DFT results

[SevenNet-l3i5 (machine-learned potential)] CdCN2 (cadmium carbodiimide) (R-3m), Al-on-Cd substitution (AlCd), 1 in 8: energy of substitution = -2.48 eV
[vdW-DF-C09] Li-Zr-Rh-Sn compound LiZrRhSn (F-43m), Co-on-Rh substitution (CoRh), 1 in 8 (remark: doubtful: it includes the strain energy of another functional's geometry): energy of substitution = 1.08 eV
[HSE06] Pb3Sn2S3Te2 (Cm), Se substituting for S (next to 5 Pb and 1 Sn), 1 in 9 (remark: doubtful: it includes the strain energy of another functional's geometry): energy of substitution = -0.11 eV
[r2SCAN] Zr-Ta-Rh compound Zr2TaRh (P4/mmm), Hf-on-Ta substitution (HfTa), 1 in 8: energy of substitution = -0.12 eV
[r²SCAN+SOC] titanium molybdenum carbide (TiMoC) (R3m), S-on-C substitution (SC) (site 2 of 2), 1 in 8: energy of substitution = 0.65 eV
[optPBE-vdW] V3Mn2Fe (P4/mmm), Cr substituting for Mn, 1 in 8 (remark: doubtful: it includes the strain energy of another functional's geometry): energy of substitution = -0.24 eV
[r²SCAN+rVV10] GeClBr (Pmn2_1), Sb-on-Ge substitution (SbGe), 1 in 8: energy of substitution = 1.13 eV
[r2SCAN] ScAgZrSe4 (Imma), Al substituting for Sc, 1 in 4: energy of substitution = 2.86 eV
[PBEsol] Cr-Ir-Ga compound CrIrGa2 (Fm-3m), Ru-on-Ir substitution (RuIr), 1 in 8: energy of substitution = -0.06 eV
[PET-OMat-S (machine-learned potential)] tungsten titanium carbide (WTiC2) (P31m), Ta-on-Ti substitution (TaTi) (3-fold site), 1 in 9: energy of substitution = 0.07 eV
[PBEsol] kesterite copper zinc tin selenide, Ga-on-Cu substitution (GaCu) (site 1 of 2), 1 in 8 (remark: doubtful): energy of substitution = 0.37 eV
[HSE06] Y-Pt-Cu compound Y2Pt3Cu (P6_3/mmc), Zr-on-Y substitution (ZrY), 1 in 12: energy of substitution = 0.94 eV
[HSE06] In3B3P5As (P3m1), Cd-on-In substitution (CdIn) (site 2 of 3), 1 in 9 (remark: doubtful: it includes the strain energy of another functional's geometry): energy of substitution = 0.33 eV
[optB86b-vdW] Ca-Ag compound CaAg2 (Imma), Hf-on-Ca substitution (HfCa), 1 in 8 (remark: doubtful: it includes the strain energy of another functional's geometry): energy of substitution = 1.98 eV
[r2SCAN] AgPS (Pnma), Te-on-S substitution (TeS), 1 in 8: energy of substitution = 0.87 eV
[PBEsol] Ti-Cu-Al compound TiCu6Al6 (C2/m), Ge-on-Al substitution (GeAl) (site 2 of 3), 1 in 12: energy of substitution = 0.54 eV